Simulation summary

Bi at the Σ5 symmetric tilt grain boundary on the (210) plane with [001] tilt axis in fcc Al, segregation site: most compressed Al, boundary area per solute atom = 0.89 nm² by r2SCAN (remark: this method missed its lab check) → segregation energy from a substitutional site in bulk Al (negative if bound) -0.07 eV